Simulation summary

Crystal & Symmetry & Theory & Result \\
\hline
V$_{2}$ScRb$_{3}$O$_{8}$ & P-3m1 & DFT-r2SCAN & energy above hull (E$_{hull}$) 0.0 meV atom⁻¹; E$_{coh}$ 5.51 eV per atom; ρ$_{calc}$ 3.83 g cm⁻³ \\
Sn$_{4}$Ir$_{2}$Ba & Pnma & DFT-r2SCAN & D(E$_{F}$) 0.31 per eV per atom \\
AuFe$_{4}$Ti & F-43m & DFT-r2SCAN & Ti 3d contribution to N(E$_{F}$) in states per eV per Ti atom 0.79; Fe 3d contribution to N(E$_{F}$) in states per eV per Fe atom 0.38; Au 5d contribution to N(E$_{F}$) in states per eV per Au atom 0.086 \\
Al$_{5}$Ir$_{2}$La & Immm & DFT-r2SCAN & D(E$_{F}$) 0.42 per eV per atom \\